[optB88-vdW] tetragonal strontium lead phosphide SrPbP (space group #129) (remark: without LO-TO splitting): highest zone-center phonon frequency = 304 cm-1
[DFT (PBEsol)] HfTiAsP (space group P63mc): lowest optical phonon at the zone centre (negative if imaginary) = 88.97 cm⁻¹, resistivity from phonons at 300 K (in the basal plane) = 24.88 μΩ cm, resistivity from phonons at 300 K (along c) = 34.60 μΩ cm, electron-phonon coupling constant λ = 0.155, electrons' mean free path at 300 K = 11.53 nm